Simulation summary

tetragonal HoCrO4 (space group I41/amd) was studied in r²SCAN+U, where its r²SCAN+U fraction of the positive part of CTE(300 K) compensated by modes with γ_i < 0 equals 23 % and its r2SCAN+U full-QHA orientation-averaged linear expansion coefficient α_L(300 K) equals 3.8 ×10⁻⁶ K⁻¹.
rhombohedral Rb2Mn3Br8 (space group R-3m) was studied in r²SCAN+U+rVV10, where its r²SCAN+U fraction of the positive part of CTE(300 K) compensated by modes with γ_i < 0 equals 1 %, its r2SCAN+U full-QHA orientation-averaged linear expansion coefficient α_L(300 K) equals 23.9 ×10⁻⁶ K⁻¹ and its Eα² (E: Young's modulus, α: average linear CTE at 300 K from r2SCAN+U with vdW interactions) equals 10.5 J/(m³ K²).
Within r²SCAN+U, BaV10O17 (space group C2/c) is found to have a r²SCAN+U fraction of the positive part of CTE(300 K) compensated by modes with γ_i < 0 of 0.00 % and a r2SCAN+U full-QHA orientation-averaged linear expansion coefficient α_L(300 K) of 6.5 ×10⁻⁶ K⁻¹.